Calculated properties

compound; symmetry; case; functional; remark; result
orthorhombic AlGd₃O₆; Cmc2₁, orthorhombic; neutral vacant Al site, 40-atom supercell; r2SCAN meta-GGA; -; "net spin moment of the cell 83 μB; largest spin moment on one atom 6.742 μB"
tetragonal Sn₂NiPd₉; P4/mmm, tetragonal; Al replacing Sn, 1/4 substitution; r2SCAN meta-GGA; doubtful: it includes the strain energy of another functional's geometry; substitution energy -0.75 eV
tetragonal Al₅Rh₄Ta(110) slab; P4/mmm, tetragonal; thickness t = 4.2 Å; GGA-PBEsol; -; surface energy 2.15 J/m2
trigonal Pt₂Ti₂SSe₇; P3m1, trigonal; Te replacing Se (site 6 of 7), 1/21 substitution; rVV10; -; substitution energy 0.62 eV